DFT results

Mn2AsTe2 (R-3m) by r2SCAN+rVV10 → reflectance (450 nm) 42 %, reflectance (550 nm) 50 %, reflectance (633 nm) 57 %, reflectance (650 nm) 57 %
monoclinic Ca₄Rh₃ (C2/c, #15) by DFT (r2SCAN) → bulk modulus 46 GPa
orthorhombic CuIn₃La₆ (Pnnm, #58) by DFT (r2SCAN) → mean Bader basin volume (La) 27.7 Å³, mean Bader basin volume (Cu) 26.8 Å³, mean Bader basin volume (In) 41.0 Å³
rhombohedral BaF₆Ti (R3̄, #148) by DFT (r2SCAN) → hole mass (in the ab plane) 11 m_e, hole mass (along c) 7.8 m_e
triclinic C₁₀H₁₅Br₂N₃Zn (P1̄, #2) by r2SCAN+rVV10 shifted to the HSE06 gap → refractive index at long wavelengths 1.74, electronic permittivity 3.04, refractive index at 589 nm 1.79, birefringence at long wavelengths 0.201, birefringence at 589 nm 0.232, Abbe number 22
orthorhombic Na₂S₂O₆·2H₂O (Pnma, #62) by DFT (r2SCAN) → field gradient Vzz (Na) 1.07 ×10²¹ V/m², field gradient's asymmetry (Na) 0.39, quadrupole coupling size (Na) 2.68 MHz, highest NQR line (Na) 1.37 MHz
rhombohedral RhSc₂Zn₃ (R3̄m, #166) by DFT (r2SCAN) → field gradient Vzz (Sc) 1.09 ×10²¹ V/m², field gradient's asymmetry (Sc) 0.00, quadrupole coupling size (Sc) 5.79 MHz, highest NQR line (Sc) 1.24 MHz, field gradient Vzz (Rh) -0.32 ×10²¹ V/m², field gradient's asymmetry (Rh) 0.00
Mn2UNpO8 (Cmmm) by r2SCAN+U → volume 13 Å³/atom
HgCd3Te4 (P-4m2) by r2SCAN+rVV10 shifted to the HSE06 gap → refractive index at long wavelengths 2.86, electronic permittivity 8.20, refractive index at 589 nm 3.22, birefringence at long wavelengths 0.012, birefringence at 589 nm 0.051, onset of direct absorption at 1 per μm 1.14 eV
orthorhombic NiO₉P₂V (Pnma, #62) by r2SCAN+U → energy of formation -2.1 eV/atom
LaCuZn2 (Cmcm) by DFT (r2SCAN) → quadrupole coupling size (Cu) 42.4 MHz, highest NQR line (Cu) 21.2 MHz, field gradient Vzz (Zn) 2.35 ×10²¹ V/m², field gradient's asymmetry (Zn) 0.93, quadrupole coupling size (Zn) 6.94 MHz, highest NQR line (Zn) 1.86 MHz
tetragonal MgScZr₂ (P4mm, #99) by DFT (r2SCAN) → energy of formation 0.0 eV/atom
trigonal GeTe₂Y₃ (P3̄m1, #164) by r2SCAN+rVV10 → nearest neighbours (Y–Ge) 2.88 Å, nearest neighbours (Y–Te) 3.07 Å
orthorhombic AsNb₂ (Pnma, #62) by DFT (r2SCAN) → resistivity times mean free path along worst axis 18.1 ×10⁻¹⁶ Ω m²
monoclinic As₃Co₄Ge (Pm, #6) by DFT (r2SCAN) → volume 13 Å³/atom
orthorhombic N₅Rb (Pmmn, #59) by r2SCAN+rVV10 → electron mass (along b) 1.9 m_e, electron mass (along a) 9.6 m_e